| Crystal | System | Method | Remark | e²qQ/h of ²⁷Al [MHz] |
|---|---|---|---|---|
| AlN | Ge-for-N substitution, charge +1, spin 1, about Cs symmetry, nucleus: Al with 3 N at 1.86 to 1.88 Å and 1 Ge at 2.28 Å, 2.28 Å from the atom with the most spin | PBEsol on HSE06 geometries | the sign means little, as η is near 1 | -4.67 |